* monoclinic Rb2MgThSe4 (space group #10): r2SCAN meta-GGA mean distance from the Mg site to its 6 nearest neighbours 2.864 Å
* monoclinic Pb2MgSnSe4 (space group #10): r2SCAN meta-GGA mean distance from the Mg site to its 6 nearest neighbours 2.853 Å